{"formula": "Mn3P2O8(10-2)", "sg": "P21/c, monoclinic", "xc": "r2SCAN+U", "E_surf [J/m2]": 0.58}
{"formula": "Be12Co(101)", "sg": "I4/mmm, tetragonal", "case": "spin polarisation off", "xc": "r2SCAN", "E_surf [J/m2]": 2.13}
{"formula": "SnZn26Te27(21-30)", "sg": "P3m1, trigonal", "xc": "r2SCAN+rVV10", "E_surf [J/m2]": 0.47}
{"formula": "CuTiHf(10-10)", "sg": "P63/mmc, hexagonal", "xc": "r2SCAN", "E_surf [J/m2]": 1.86}
{"formula": "KSnP", "sg": "P63mc", "case": "(10-13) surface", "xc": "r2SCAN", "remark": "may be polar", "E_surf [J/m2]": 0.53}
{"formula": "Nb3Ga2O8(010)", "sg": "Cm, monoclinic", "xc": "r2SCAN", "E_surf [J/m2]": 0.99}
{"formula": "Ca8Cd7As6Se6", "sg": "Cm", "case": "(10-2) surface", "xc": "r2SCAN", "E_surf [J/m2]": 0.57}
{"formula": "Nb3Ru2O10(110)", "sg": "P42/mnm, tetragonal", "xc": "r2SCAN", "E_surf [J/m2]": 1.19}
{"formula": "Hf2N3(110)", "sg": "Ia-3, cubic", "xc": "r2SCAN", "E_surf [J/m2]": 0.84}
{"formula": "ordered Mg0.5Cd0.5Te(001)", "sg": "P-4m2, tetragonal", "xc": "r2SCAN+rVV10", "E_surf [J/m2]": 0.46}
{"formula": "Hf2NbSi2", "sg": "P4/mbm", "case": "(100) surface", "xc": "r2SCAN", "E_surf [J/m2]": 2.56}
{"formula": "Ta2Ti(201)", "sg": "P42/mnm, tetragonal", "xc": "r2SCAN", "E_surf [J/m2]": 2.46}
{"formula": "GaNbTi3Ge7(113)", "sg": "Pmm2, orthorhombic", "xc": "r2SCAN", "E_surf [J/m2]": 1.20}
{"formula": "NbInZn2N4(001)", "sg": "I-42m, tetragonal", "xc": "r2SCAN+rVV10", "remark": "may be polar", "E_surf [J/m2]": 2.99}
{"formula": "Ag7AuP8N16", "sg": "P-4", "case": "(100) surface", "xc": "r2SCAN", "remark": "may be polar", "E_surf [J/m2]": 1.27}
{"formula": "TcMo3V4(011)", "sg": "Pmmm, orthorhombic", "xc": "r2SCAN", "E_surf [J/m2]": 2.95}
{"formula": "GaSiCN(20-21)", "sg": "P3m1, trigonal", "xc": "r2SCAN", "remark": "may be polar", "E_surf [J/m2]": 2.98}
{"formula": "PbPd4(121)", "sg": "I4/m, tetragonal", "xc": "r2SCAN", "E_surf [J/m2]": 1.13}
{"formula": "KBa2O(AsO4)", "sg": "I4/mcm", "case": "(112) surface", "xc": "r2SCAN", "remark": "may be polar", "E_surf [J/m2]": 1.07}
{"formula": "Ni4YSi(201)", "sg": "Cmmm, orthorhombic", "case": "spin polarisation off", "xc": "r2SCAN", "E_surf [J/m2]": 2.05}
{"formula": "B2TeO6(30-2)", "sg": "P21/c, monoclinic", "xc": "r2SCAN+D4", "E_surf [J/m2]": 1.16}
{"formula": "TaSr2Na3O6(113)", "sg": "Fddd, orthorhombic", "xc": "r2SCAN", "E_surf [J/m2]": 0.79}
{"formula": "anatase-type ZrO2(101)", "observed": "ZrO2 (monoclinic, P21/c): mean surface energy = 2.9 J/m² (surface enthalpy, hydrated surface, averaged over facets, calorimetry on nanoparticles)", "xc": "PBEsol", "E_surf [J/m2]": 0.89}
{"formula": "Fe2Cr4O15", "sg": "C2", "case": "(20-1) surface", "xc": "r2SCAN+U+rVV10", "E_surf [J/m2]": 0.39}
{"formula": "Cd14SnTe16", "sg": "P-42m", "case": "(110) surface", "xc": "r2SCAN+rVV10", "E_surf [J/m2]": 0.40}
{"formula": "GaIr(110)", "sg": "P213, cubic", "xc": "r2SCAN", "E_surf [J/m2]": 1.86}
{"formula": "Ca3Zn3W2O12", "sg": "Ia-3d", "case": "(100) surface", "xc": "r2SCAN", "remark": "may be polar", "E_surf [J/m2]": 1.51}
{"formula": "Tc2Mo2Ti2Sc(10-14)", "sg": "R-3m, rhombohedral", "xc": "r2SCAN", "E_surf [J/m2]": 2.49}
{"formula": "Nb7Ba2O6N4(001)", "sg": "I4/mmm, tetragonal", "xc": "r2SCAN", "E_surf [J/m2]": 0.53}
{"formula": "UCdO4(10-1)", "sg": "P21/c, monoclinic", "xc": "r2SCAN", "E_surf [J/m2]": 0.90}
{"formula": "AuCu2O4(11-1)", "sg": "C2/c, monoclinic", "xc": "r2SCAN+U+rVV10", "E_surf [J/m2]": 1.30}
{"formula": "ordered CdTe0.75S0.25(110)", "sg": "I-42m, tetragonal", "xc": "r2SCAN+rVV10", "E_surf [J/m2]": 0.40}